Simulation summary

- Al(CH3CH(CH3)O)Cl2 fragment on the aluminum-terminated Al3Ti(110) surface: rev-vdW-DF2 C-O bond length within the adsorbate 1.47 Å, longest Al-Cl bond length within the adsorbate 2.37 Å